- Fe$_3$Co$_2$Ni intermetallic (P4mm): DFT-PBEsol volume 10.7 Å³ per atom